PBE gives the (100) Ge2Si surface in I-4m2, #119 (8.0 Å layer with hydrogen surface passivation) a computed minimum direct energy gap of 1.227 eV. vdW-DF-C09 gives a sheet of NbWMoS6 in Cm (2 layers) a density of electronic states g(E) within roughly 0.2 eV on either side of the Fermi level of 0.375 states/eV per atom. PBEsol gives tantalum niobium vanadium nitride (TaNb2V3N6) in P-6m2, #187 a density of electronic states g(E) within roughly 0.4 eV on either side of the Fermi level of 0.195 states/eV per atom. PBE+D3(BJ) predicts that V substituting for Mo (next to 4 S and 2 Se) in Mo4S4SeTe3 in Cm (1 in 8) has a computed occupied-unoccupied gap of 0.000 eV. LDA predicts that SnGeSeTe in R3m, #160 (remark: doubtful: the gap is so narrow that the bands may be inverted) has a harmonic average of the effective mass of holes over crystal directions of 0.179 m0. PBE gives a substitutional vanadium impurity at the niobium site in niobium nitride (Nb2N) in P-3m1, #164 (1-in-18 replacement) a lattice constant a of 3.121 angstrom, a lattice parameter c of 4.840 angstrom, an avg. dopant–NN distance (3 neighbors) of 2.075 angstrom and a relative change in volume per atom of -1.100 %. PBE gives Pb substituting for Al in CaAl2Si2 in P-3m1 (1 in 12) a density of electronic states g(E) within roughly 0.4 eV on either side of the Fermi level of 0.157 states/eV per atom. PBE gives Ga2Al2ZnCdO8 in C2/m, #12 a density of 5.453 g/cm^3, a mean NN distance of 1.901 angstrom, a lattice constant a of 10.26 angstrom, a unit-cell parameter b of 6.078 angstrom, a lattice parameter c of 5.905 angstrom and a cell angle beta (conventional cell) of 124.3 °. LDA predicts that Pt3Te5Se in R3 (remark: doubtful: it includes the strain energy of another functional's geometry) has a ΔE_mix vs. P-3m1 PtSe2 and P-3m1 PtTe2 of 13.67 meV/atom. r2SCAN gives a (001)-oriented surface of Co2CuAl intermetallic in C2/c, #15 (8.3 Å thick) (remark: doubtful) an E_vac − EF of 4.68 eV. PBEsol predicts that a (001)-oriented surface of tungsten molybdenum silicide (W2MoSi6) in C222, #21 (6.6 Å thick) (remark: doubtful: it includes the strain energy of another functional's geometry) has an E_surf of 2.33 J m⁻². LDA gives an atomically thin sheet of Bi2Sb2As3Br3 in Cm, #8 (1L) (remark: doubtful: it includes the strain energy of another functional's geometry) a formation energy from the elements of -0.24 eV per atom.